Simulation summary

According to r2SCAN+rVV10, thiophene adsorbed on amorphous Al2O3 with 7.2 OH per nm² (molecular adsorption, coverage 0.90 nm⁻²) (remark: one small patch, and a learned potential made the glass; the surface is metastable, as it has a lower form; a bond of the surface opens) has a minimum non-bonding separation of adsorbate C from surface H of 2.23 Å.
According to r2SCAN+rVV10, polar orthorhombic (Pca21) HfO2 with Ba on 3.12% of the cation sites and compensating vacancies on 1.56% of the O sites (ε = +2% (biaxial), (111) film, Hf31BaO63 SQS supercell, uniform P reversal along the tetragonal-mediated path) (remark: this method missed its lab check; the tetragonal structure is no minimum here, so the path may pass by others; real films switch at far lower fields) has an intrinsic coercive field from the maximum slope of the switching path, forward of 13.6 MV/cm and a homogeneous-switching coercive field from the path's steepest slope, backward of 7.0 MV/cm.
At the LAK on r2SCAN geometries level, a Zn atom (bonded to 3 O and 1 H; to 3 O without the defect; 1.69 Å from the defect) at an O vacancy holding one H (charge +1; as H on metal; the missing O was bonded to 1 In, 1 Ga and 1 Zn; nearest metals Zn at 1.7 Å, Ga at 2.0 Å, In at 2.6 Å, Ga at 3.1 Å and Ga at 3.2 Å) in non-crystalline In–Ga–Zn oxide with [In]:[Ga]:[Zn] = 1:3:2 (remark: such values missed their lab check; a learned potential made the glass) shows a ⁶⁷Zn quadrupole coupling C_Q (eQV_zz/h) of 24.1 MHz.
According to rev-vdW-DF2, solid Mo(dmamp)2(NtBu)2 (molecular crystal, SG P-1, 2 f.u./primitive cell, hypothetical packing modeled on the W analog) has a mass per unit volume of 1.250 g/cm^3.
At the RPBE + a Boltzmann size-effect model level, alpha-MoSi2 (orientation-averaged, single crystal, diffuse surface scattering (p = 0)) (remark: not checked against measurements; its bulk resistivity comes from a calculation that missed its lab check) shows a resistivity of a 5 nm wide square wire at 295 K of 134 uOhm cm, a resistivity of a 10 nm wide square wire at 295 K of 75.9 uOhm cm, a resistivity of a 20 nm wide square wire at 295 K of 46.4 uOhm cm and a resistivity of a 50 nm wide square wire at 295 K of 28.6 uOhm cm.
At the HSE06 + transition-state theory with r2SCAN prefactors level, H at an interstitial site in amorphous In-Ga-Zn oxide (In:Ga:Zn = 2:2:1 at. ratio) (site-averaged) (remark: a learned potential made the glass; not checked against measurements) shows a log10 proton hopping rate [s⁻¹], lowest-E_a jump to a neighboring O, charge +1, 100 °C of 5.1, a log10 proton hopping rate [s⁻¹], lowest-E_a jump to a neighboring O, charge +1, 250 °C of 7.2 and a log10 proton hopping rate [s⁻¹], lowest-E_a jump to a neighboring O, charge +1, 400 °C of 8.5.
According to r2SCAN+rVV10 with HSE06 band edges, Y substituting for Mo (Y_Mo) in 2H-MoTe2 [P63/mmc] (chemical potentials referenced to the elemental phases) (remark: not checked against measurements) has a defect formation energy E^f for a mid-gap Fermi level of -0.86 eV and a defect charge state q (E_F at midgap) of -1 e.
According to rev-vdW-DF2//r2SCAN+rVV10, an inhibitor layer of acetic acid (bound by AcOH → C2H3O2* + ½ H2) on clean Ru(0001) (1.57 nm² of surface per supercell) (remark: r2SCAN+rVV10 missed its lab check on layers' densities and losses) has a number of molecules per unit area at saturation (until sites run out or further molecules gain over 1.2 eV less than the first) of 7.6 molecules per nm².
At the scalar-relativistic r2SCAN level, the copper–zirconium neutral-atom pair in isolation (collision: head-on, energy: CM frame, electronic state: lowest found) (remark: not checked against measurements; r2SCAN's free Zr atom has a configuration that isn't the lowest in CCSD(T)) shows a turning-point distance for a collision energy of 1 eV of 1.817 Å, a turning-point distance for a collision energy of 3 eV of 1.703 Å, a turning-point distance for a collision energy of 10 eV of 1.500 Å, a turning-point distance for a collision energy of 30 eV of 1.280 Å, a turning-point distance for a collision energy of 100 eV of 1.027 Å and a turning-point distance for a collision energy of 300 eV of 0.808 Å.
According to PBEsol ΔSCF on r2SCAN+rVV10 geometries, a Hf atom (in CH4Cl2HfN; bonded to N and 2 Cl, and to 2 O of the surface) of the adsorbed product of the step O-HfCl3* + MeNH2 → O-HfCl2(NHMe)* + HCl (earlier: HfCl4 binds at O-H and loses Cl as HCl) on α-cristobalite SiO2(101) slab with single (Q3) silanols at a coverage of 4.9 nm⁻² (surface coverage 0.61 nm⁻²) (remark: its lab check passed, but had no case like this; its calibration, in a metal, may not carry over; the product may have lower forms; less sure for a transition metal in a compound) has a Hf 4f7/2 BE (vs. E_vac of the adsorbate-free surface, one-point calibration to experiment) of 22.47 eV.
At the optB88-vdW//rev-vdW-DF2 level, acac adsorbed on Ni(111) (acac: acetylacetonate) (remark: the same calculation in rev-vdW-DF2 missed its lab check) shows an E_f [CH4(g)/H2O(g)/H2(g) reference] of 4.12 eV.
At the HSE06 on r2SCAN geometries level, an O atom (bonded to 1 In, 1 Ga and 1 Zn; 2.80 Å from the defect) at interstitial H (charge +1; as a hydroxyl; nearest metals Zn at 2.2 Å, Ga at 2.3 Å, In at 2.4 Å, In at 2.6 Å and Zn at 2.7 Å) in amorphous InGaZnO4 (a-InGaZnO4) (remark: such values missed their lab check; a learned potential made the glass) shows a ¹⁷O quadrupolar coupling constant C_Q of 6.06 MHz.
At the r2SCAN+rVV10 level, Ta3 cluster adsorbed on monolayer WSe2 (minimum-energy configuration found, non-reacted with the surface) (remark: this method missed its lab check) shows a formation energy per atom with respect to bulk metal of 4.07 eV and a cluster binding energy per atom with respect to atoms in vacuum (> 0 if bound) of 4.24 eV.
At the r2SCAN+rVV10 level, an unsupported 5-cation-layer HfO2 (101) slab cleaved from the tetragonal P42/nmc phase (indexing cell 3.6 × 3.6 × 5.2 Å, biaxial strain: -1.5%, adsorbates: none) (remark: not checked against measurements) shows a mean cation–anion bond length in cation layer 1 (numbered from the surface, average of the two faces) of 2.158 Å, a mean cation–anion bond length in cation layer 2 (numbered from the surface, average of the two faces) of 2.150 Å and a mean cation–anion bond length in cation layer 3 (numbered from the surface, average of the two faces) of 2.149 Å.
According to DLPNO-CCSD(T)/CBS//B3LYP-D4 plus ωB97M-V/SMD solvation, the aqueous oxidation of the Si-H bond of Si(NH2)3-H (a cluster model of hydrogen-rich nitride or polysilazane) by HO2⁻ (1 M etchant, +3 explicit H2O, multi-step oxidation) (remark: this method missed its lab check) has a G(reactant complex) − G(separated reactants) at 25 °C of 18.0 kJ/mol, an activation free energy from the separated reactants to the first transition state (Si–O bond formation) at 25 °C of 41.8 kJ/mol, a Gibbs free energy change for forming the intermediate adduct from the separated reactants at 25 °C of 19.8 kJ/mol, a relative Gibbs energy of TS2 at 25 °C (forming H-O, breaking Si-H and O-O, transferring H, separated reactants = 0) of 50.0 kJ/mol and a relative Gibbs energy of the post-reaction complex (25 °C, separated reactants as zero) of -447.4 kJ/mol.
According to r2SCAN on r2SCAN+rVV10 geometries, an isolated slab of 6 cation layers cleaved from bulk rutile SnO2 (P42/mnm) along the (101) plane (adsorbate density 1 NH3/27 Å² on each face) (remark: not checked against measurements; sensitive to the arrangement of H) has a vacuum-level difference ΔE_vac between the two sides (absolute value) of 0.00 eV.
At the rev-vdW-DF2 level, monatomic chlorine adsorbed on the (110) facet of gamma-phase TiAl terminated by aluminum atoms shows a minimum bond length from adsorbed-species chlorine to surface aluminum of 2.40 Å.
At the r2SCAN+rVV10 level, one Pb atom on free-standing pristine monolayer h-BN (where it lands) (remark: this method missed its lab check) shows a normal distance to the central plane of the 2D layer of 2.84 Å.
According to PBEsol on r2SCAN+rVV10 geometries, the Ta(110)/w-Al0.67Sc0.33N(0001)/Ta(110) capacitor in short circuit (8 cation planes thick, ordered alloy with zigzag chains of the rarer cation, bcc Ta strained to fit the film, single domain) (remark: the same calculation in HSE06 missed its lab check; the electrode is strained by up to 5.2%; an interface reacted) has an electron barrier Φ_e at the interface with negative bound polarization charge of 0.67 eV, a Schottky barrier for electrons Φ_Bn (P toward the contact) of 0.74 eV, a hole barrier height for polarization directed away from the interface of 2.16 eV and a hole barrier height for polarization directed toward the interface of 2.08 eV.
At the HSE06 (relaxed in HSE06) level, Cl on O's site in amorphous Ga2O3 (at an O site originally bonded to Ga at 1.86 Å, Ga at 1.94 Å, Ga at 2.05 Å, Ga at 2.08 Å, Fermi level at the conduction band minimum, against ½Cl2 and ½O2) (remark: a learned potential made the glass; not checked against measurements; one site in one model; includes a lasting rearrangement of the glass; a lower form of another sort isn't counted) shows a formation energy in charge state +1 of 3.22 eV.
According to HSE06 on r2SCAN geometries, the Ge recoil in ordered Si0.5Ge0.5 [F-43m] (struck atom bonded to 4 Si, 17.2 eV transferred, single event, 144 atoms per cell, 0 K, initial momentum along [0.32 -0.48 1], 26° off the direction to a bonded atom, Si lying 2.2 Å downrange at a lateral offset of 1.1 Å) (remark: not checked against measurements) has a stored energy of the relaxed damage of 7.22 eV.
According to LAK on r2SCAN geometries, an O atom (bonded to 3 Ga; 3.12 Å from the defect) at interstitial H (charge -1; as a hydroxyl; nearest metals Ga at 2.5 Å, In at 2.6 Å, Ga at 2.6 Å, In at 2.8 Å and Ga at 2.9 Å) in amorphous In-Ga-O with In:Ga = 1:2 (remark: such values missed their lab check; a learned potential made the glass; metals trap two of the electrons, and in HSE06 such forms are almost never as stable as charge +1; includes a lasting rearrangement of the glass) has a ¹⁷O quadrupolar coupling constant C_Q of 4.36 MHz.
According to LC-ωPBE-D3(BJ)/SMD//B3LYP-D4, the aqueous reaction with reactants SiF3(NHSiH3) and NH3 and products SiH3(NH2) and SiF3(NH2) (purely implicit solvation in pure water, undissociated molecules at 1 M) (remark: checked against only a few measurements) has a Gibbs free energy of reaction at 25 °C of 0.6 kJ/mol.
According to DFT-HSE06, the (012) twin boundary in m-ZrO2 (remark: from thin grains and few k-points, so it can be tenths of an eV off; the two grains' band edges are offset, which narrows the gap; a lower structure may exist; may depend on the cell's size) has a computed energy gap E_g of 4.97 eV, a topmost occupied level with respect to the bulk VBM of -0.13 eV and an energy of the lowest empty state relative to the bulk conduction-band edge of -0.01 eV.